{"formula": "missing O atom near the interface of amorphous Al2O3 with amorphous InGa3Zn2O8", "case": "1.1 Å into the amorphous InGa3Zn2O8 from interface 1, total charge +1, reaction: H in the O vacancy → the vacancy + H on a nearby anion", "xc": "HSE06 hybrid DFT", "remark": "one path at one site in one model; not checked against measurements", "activation energy of the forward reaction [eV]": 1.26, "activation energy for the reverse reaction, E_a,r [eV]": 0.73, "ΔE_rxn [eV]": 0.53}
{"formula": "reaction Ti(CH3CH(CH3)O)3* → Ti(CH3CH(CH3)O)2* + CH3CH(CH3)O* on Si-terminated C49-TiSi2(021) (axes a < c < b)", "xc": "harmonic transition-state theory on rev-vdW-DF2", "remark": "this method missed its lab check on barriers; the surface itself rearranges", "log10(k_rev/s⁻¹) at 300 °C, per site at unit coverages": 4.2}
{"formula": "the gas-phase reaction SiH3N(C(CH3)(NCH(CH3)2))(CH(CH3)2) → CH3CH(CH3)NC(CH3)NC(CH3)CH3 + SiH4", "xc": "r²SCAN-D4//PBE0-D3(BJ)", "remark": "not checked against measurements", "molar enthalpy of reaction at 298 K [kJ mol⁻¹]": 127.2}
{"formula": "wurtzite GaN", "sg": "P6_3mc, hexagonal", "case": "phosphorus substituting for gallium, charge +2, no free-carrier scattering, 1e20 defects/cm³", "xc": "r²SCAN + T-matrix and Boltzmann transport", "remark": "this method missed its lab check on dopants that give free carriers; the defect's scattering is probably a little low", "κ_lat perpendicular to c at 300 K [W/mK]": 149, "lattice thermal conductivity along the c axis at 300 K [W/mK]": 143}
{"formula": "C", "sg": "Fd-3m", "case": "O on C's site, charge +1, 1 unpaired electron, no free-carrier scattering, 1e20 defects/cm³", "xc": "PBEsol (partly with r²SCAN force constants) + T-matrix and Boltzmann transport", "remark": "the same calculation in r2SCAN missed its lab check on dopants that give free carriers; leaves out scattering by the defect's spin or reorientation; from a small supercell, whose images affect the defect strongly", "phonon thermal conductivity k_ph at 300 K for a Casimir length of 20 nm [W/mK]": 64.9, "phonon thermal conductivity k_ph at 300 K for a Casimir length of 100 nm [W/mK]": 178, "phonon thermal conductivity k_ph at 300 K for a Casimir length of 1000 nm [W/mK]": 398}
{"formula": "AlN", "sg": "F-43m, cubic", "case": "twin lamella with a thickness of 3d (d = interplanar spacing) on (111), both faces together, repeated every 53 Å", "xc": "HSE06 on r²SCAN geometries", "remark": "not checked against measurements", "calculated band gap reduction [eV]": 0.128, "valence band edge shift with respect to the perfect crystal [eV]": 0.122, "conduction band minimum relative to that of the pristine bulk [eV]": -0.007, "calculated band gap of the unfaulted crystal [eV]": 4.544}
{"formula": "pristine β-Ga2O3(010)", "case": "reaction Ga(Me2amd)* + H(Me2amd)(g) → Ga(Me2amd)2* + H* (on O) (Me2amd = N,N'-dimethylacetamidinate) at a top Ga atom (originally bonded to 3 O), 1.37 nm² cell", "xc": "r²SCAN+rVV10", "remark": "not checked against measurements; a state may be metastable; the surface is metastable, as it has a lower form", "energy change on ligand uptake [eV]": -2.43}
{"formula": "Cu substituting for Sc at the coincidence interface of Al3Sc(111) with two sheets of graphene", "case": "substituting on the most compressed Sc site, one solute atom per 0.87 nm², matched at 3:16 surface cells, rotated by 30°, graphene strained by 1.8% and 1.8%", "xc": "r²SCAN+rVV10", "remark": "not checked against measurements; an idealized interface, with no sites tried inside the graphene", "E_seg vs. substitutional solute in bulk Al3Sc (E_seg < 0: segregation favored) [eV]": -0.51}
{"formula": "gas-phase silylation SiH(N(CH3)2)3 + SiH4 → CH3N(CH3)Si(N(CH3)2)(SiH3)N(CH3)CH3 + H2", "xc": "ωB97X-D3(BJ)", "activation entropy ΔS‡ at 298 K and 1 bar for the singlet pathway from isolated reactants [J/(mol K)]": -158.4, "ΔZPVE from the separated reactants to the singlet TS [kJ mol⁻¹]": 3.3}
{"formula": "monoclinic ZrO2", "sg": "P2_1/c, monoclinic", "case": "fluorine substituting for oxygen, charge 0, spin 1/2, on the O site with 3 Zr at a mean 2.09 Å, about C1 symmetry, nucleus: Zr with 6 O at 2.09 to 2.29 Å and 1 F at 2.22 Å, with the most spin", "xc": "HSE06 hybrid DFT", "remark": "not checked against measurements", "⁹¹Zr quadrupole coupling constant C_Q [MHz]": -23.9, "EFG asymmetry parameter η": 0.52}
{"formula": "CoSi", "sg": "P2_13, cubic", "case": "molybdenum substituting for silicon", "xc": "DFT (PBEsol)", "remark": "not checked against measurements", "E_f − E_f,min for Mo sites, Co-rich limit bounded by zero native defect formation energy [eV]": 0.00, "E_f − E_f,min for Mo sites, Si-rich limit bounded by zero native defect formation energy [eV]": 2.14, "relative formation energy of Mo (most stable site = 0) at chemical potentials midway between the two limits [eV]": 0.11}
{"formula": "gaseous AcOMe", "case": "name: methyl acetate", "xc": "r²SCAN-D4//ωB97X-D3(BJ)", "ionization energy (adiabatic) [eV]": 9.84}
{"formula": "gaseous Al(vinyl)2", "case": "name: divinylaluminium", "xc": "ωB97M-V//ωB97X-D3(BJ)", "Al-centred 3p character of the orbital holding the additional electron in the structurally relaxed anion [%]": 40, "Al-centred 3s character of the orbital holding the additional electron in the structurally relaxed anion [%]": 36, "C-centred 2p character of the orbital holding the additional electron in the structurally relaxed anion [%]": 8, "H-centred 1s character of the orbital holding the additional electron in the structurally relaxed anion [%]": 5, "C-centred 2s character of the orbital holding the additional electron in the structurally relaxed anion [%]": 4, "fraction of the excess-electron orbital not spanned by the occupied free-atom shells at the anion equilibrium geometry [%]": 6}
{"formula": "gas-phase dissociative electron attachment e⁻ + AlH2(SMe) → AlH(SMe) + H⁻", "xc": "r²SCAN-D4//ωB97X-D3(BJ)", "remark": "not checked against measurements", "0 K thermochemical threshold energy [eV]": 2.71}
{"formula": "a-SiO2 functionalized with OH at 4.1 groups/nm²", "case": "Ti atom (bonded to 4 O, and to O of the surface) of intact adsorbed Ti(OMe)4, coverage 0.69 per nm²", "xc": "r²SCAN ΔSCF on r²SCAN+rVV10 geometries", "remark": "its lab check passed, but had no case like this; one small patch, and a learned potential made the glass; the surface is metastable, as it has a lower form; its calibration, in a metal, may not carry over; less sure for a transition metal in a compound", "Ti 2p3/2 core ionization energy (relative to the vacuum level of the surface with no adsorbate, calibrated using one experimental peak) [eV]": 463.30}
{"formula": "amorphous In-Ga-Zn oxide (In:Ga:Zn = 1:3:6)", "case": "O atom (bonded to 1 Ga and 3 Zn at 1.89 to 2.16 Å), defect-free, quenched sample 1", "xc": "r²SCAN with semicore states", "remark": "such values missed their lab check; a learned potential made the glass", "¹⁷O C_Q [MHz]": -2.04}